Calculated properties

Calculations on a defect pair of a substitutional Hf impurity at the Si site and a substitutional S impurity at the O site in alpha-quartz SiO2 (charge +1, spin 1/2, about C1 symmetry, nucleus: S with 1 Si at 2.13 Å and 1 Hf at 2.74 Å, part of the defect and with the most spin) with DD-PBE0 on HSE06 geometries yield a quadrupole coupling eQVzz/h of ³³S of -40.4 MHz and a net spin on the atom (in its Voronoi cell) of 0.893 electrons.

With r²SCAN, we obtain for Zr substituting for Hf at the (100) twin boundary in monoclinic HfO2 (most stable site, charge 0, one solute atom per 1.10 nm²) a shortest Zr-O distance from the solute of 2.06 Å, a Bader charge of the Zr solute of 2.69 e and a Voronoi volume of the Zr solute of 9.4 Å³.

With r²SCAN+rVV10, we obtain for a surface Ru atom (bonded to 9 Ru, and to 2 C and Co of the adsorbate; 1.0 Å below the adsorbate-free surface's top heavy atom) beside reacted dicobalt hexacarbonyl tert-butylacetylene (split into C12H9Co2O6 (on O and Ru) and H (on Ru)) on Ru(0001), with a quarter layer of O in hcp hollows (2×2) (coverage 0.57 per nm²) (remark: other products may be lower) a shortest bond length Ru-Ru of 2.65 Å, a longest bond length Ru-Ru of 2.74 Å, a shortest bond length Ru-C (to the adsorbate) of 2.18 Å, a longest bond length Ru-C (to the adsorbate) of 2.19 Å and a bond length Ru-Co (to the adsorbate) of 2.58 Å.

With HSE06-D3(BJ)//r²SCAN+rVV10 with a ωB97M-V cluster correction, we obtain for the etch step H2O2(g) → H2O (near the surface, with no covalent bond to it) + O (on the site's neighbour Si and a further Si), with the surface's Si-Si parted (the first reaction of H2O2 near the Si-Si back bond of (*Si)2(*SiH)SiH; biaxially strained by +2%) on (2×1) Si(100) with one hydrogen atom chemisorbed on each atom of the surface dimers (1.23 nm² cell) (remark: not checked against measurements) an adsorption energy before reaction (negative if bound) of -0.27 eV and a reaction energy (from the separated reactants to the product) of -5.24 eV.